DFT results

MgV4O8 (magnesium vanadium oxide) (Pm, #6)
functional: hybrid DFT (HSE06)
calculated band gap Eg: 1.38 eV

Ba3Bi4O (barium bismuth oxide) (P2_1/c, #14)
functional: r²SCAN+rVV10
calculated band gap Eg: 0.07 eV

CrPa(AsO4)2 (Cm, #8)
functional: hybrid DFT (HSE06)
calculated band gap Eg: 1.97 eV

CeNBr (P4/nmm, #129)
functional: r²SCAN+rVV10
calculated band gap Eg: 1.58 eV

ScRh2Si (scandium rhodium silicide) (Cmcm, #63)
functional: DFT (r2SCAN)
calculated band gap Eg: 0.00 eV

SrO (strontium oxide) (P6_3/mmc, #194)
functional: DFT (r2SCAN)
calculated band gap Eg: 3.54 eV
measured: SrO (Fm-3m): band gap = 6.0 eV

(VO)2(SeO3)2·5H2O (C2/c, #15)
functional: hybrid DFT (HSE06)
calculated band gap Eg: 3.80 eV

C14H6CuN7 (C222_1, #20)
functional: hybrid DFT (HSE06)
calculated band gap Eg: 3.26 eV